wurtzite AlN (P63mc), Br on N's site; DD-RSH-CAM (remark: this charge state isn't settled); shortest Br–Al separation, defect charge +2: 2.34 angstrom; distance of the Br atom from the lattice site, charge +2: 0.11 angstrom; shortest Br–Al separation, defect charge 0: 2.35 angstrom; distance of the Br atom from the lattice site, charge 0: 0.12 angstrom; shortest Br–Al separation, defect charge -1: 2.36 angstrom; distance of the Br atom from the lattice site, charge -1: 0.08 angstrom